{"formula": "Ge4SF6", "sg": "R3", "xc": "HSE06+D3(BJ)", "enthalpy of formation [eV/atom]": -1.73}
{"formula": "Zn2IrGe", "sg": "P63/mmc, no. 194", "xc": "HSE06", "enthalpy of formation [eV/atom]": -0.35}
{"formula": "Zn2Pt", "sg": "P-3m1, no. 164", "xc": "PET-OMat-S (machine-learned potential)", "enthalpy of formation [eV/atom]": -0.26}
{"formula": "AgCsC2", "sg": "P4/mmm, no. 123", "xc": "r2SCAN+rVV10", "enthalpy of formation [eV/atom]": 0.32}
{"formula": "InZn2PdSr", "sg": "Imm2, no. 44", "xc": "HSE06", "enthalpy of formation [eV/atom]": -0.46}
{"formula": "Pb2Cs2I3Cl2Br", "sg": "Amm2, no. 38", "xc": "BEEF-vdW", "enthalpy of formation [eV/atom]": -1.45}
{"formula": "FeAsTe", "sg": "P21/c, no. 14", "xc": "MS0", "enthalpy of formation [eV/atom]": -0.32}
{"formula": "CsKS", "sg": "F-43m", "xc": "RPA@r2SCAN", "enthalpy of formation [eV/atom]": -1.26}
{"formula": "LuBa2AsO6", "sg": "Fm-3m, no. 225", "xc": "SCAN", "remark": "doubtful: it includes the strain energy of another functional's geometry", "enthalpy of formation [eV/atom]": -2.91}
{"formula": "Ta2AlLaO8", "sg": "Imm2, no. 44", "xc": "MACE-MPA-0 (machine-learned potential)", "enthalpy of formation [eV/atom]": -3.12}
{"formula": "SiC3", "sg": "P31m, no. 157", "xc": "PET-OMAD-S (machine-learned potential)", "enthalpy of formation [eV/atom]": 0.29}
{"formula": "GaAu2Pd", "sg": "Fmmm, no. 69", "xc": "PBEsol", "enthalpy of formation [eV/atom]": -0.31}